## W₄SnMo₃S₁₆ in P6̄m2, No. 187
LDA results
remark: doubtful: it includes the strain energy of another functional's geometry
formation energy per atom: -0.9 eV atom⁻¹

## K₂PtC₂(112̄0) surface in P3̄m1, No. 164, 5.1 Å film
PBEsol results
ionisation energy: 1.4 eV